First-principles data

DFT-r2SCAN run on PtFe₂Cr in P4/mmm, #123 finished: magnetic moment = 0.48 Bohr magnetons per atom
r2SCAN+rVV10 run on LuLiTe₆ in Pm3̄m, #221 finished: volumetric mass density = 6.55 g/cm^3, energy relative to competing phases = 214 meV per atom, energy of cohesion = 3.17 eV atom⁻¹, N(E_F) = 0.33 per eV per atom
DFT-r2SCAN run on Pb₃Sr in Pm3̄m, #221 finished: formation energy from the elements = -0.45 eV atom⁻¹
DFT-HSE06 run on AgNaSe in P4/nmm, #129 finished: theoretical minimum direct band gap = 0.91 eV, volumetric mass density = 5.27 g/cm^3, energy relative to competing phases = 8 meV per atom
r2SCANh run on TaCsB₂O₆ in Cm, #8 finished: theoretical band gap E_g = 4.76 eV
DFT-r2SCAN run on FeOCl-type TiNBr finished: average electron effective mass = 0.41 mₑ
DFT (LDA) run on rock-salt ThC in Fm-3m, compare: elements finished: LDA equilibrium volume = 18.24 Å³ per atom, LDA formation energy = -0.237 eV atom⁻¹ [experiment: formation enthalpy = -125.5 kJ/mol (cubic, 298 K)]
DFT-r2SCAN run on cubic Na3SbSe4 in I-43m finished: r2SCAN electronic dielectric constant = 5.45
DFT-r2SCAN run on Rh₂MoHfGe₂ in P2₁/m, #11 finished: magnetic moment = 0.06 Bohr magnetons per atom
DFT-r2SCAN run on YLiSe in R3̄m, #166 finished: minimum principal-axis plasma energy ħω_p,min = 0.83 eV, solar absorption efficiency of a flat surface = 70 %, visible light transmittance of a film 200 nm thick = 0.0 %
HSE06+D3 run on ordered Sn₀.₅Ge₀.₅Te in R3̄m, #166 finished: theoretical minimum direct band gap = 0.30 eV, volumetric mass density = 6.69 g/cm^3, energy relative to competing phases = 13 meV per atom
PBEsol, quasi-harmonic to first order run on GaMoB in I4₁/amd, #141 finished: α_L (directional mean, 300 K, PBEsol) = 8.2 10⁻⁶/K, mean linear CTE (300–1000 K, PBEsol) = 9.2 10⁻⁶/K, average Grüneisen parameter at room temperature (PBEsol) = 1.83, PBEsol temperature derivative of pressure at constant volume at room temperature = 5.38 MPa/K
r2SCAN+rVV10 run on PdLi₂F₆ in P3̄1m, #162 finished: magnetic moment = 0.00 Bohr magnetons per atom
DFT-r2SCAN run on PdLi₂Sb in F4̄3m, #216 finished: volumetric mass density = 6.30 g/cm^3, energy relative to competing phases = -18 meV per atom, energy of cohesion = 3.15 eV atom⁻¹, N(E_F) = 0.31 per eV per atom
r2SCAN+rVV10 run on Ga₂Ac in P6/mmm, #191 finished: volumetric mass density = 7.89 g/cm^3, energy of cohesion = 4.07 eV atom⁻¹, N(E_F) = 0.447 per eV per atom
DFT-r2SCAN run on BiRbCs₂F₆ in P2₁/c, #14 finished: formation energy from the elements = -2.84 eV atom⁻¹